Computed values

Calculations on Na₂Cd₃(P₂O₇)₂ (P1̄, #2) with DFT (r2SCAN) yield a distance to the next valence band of 0.01 eV.